First-principles data

KTcCuH9 in No. 187
functional: r²SCAN
calculated energy gap: 1.95 eV

PtTe2Br6 in P-1
functional: HSE06
calculated energy gap: 2.09 eV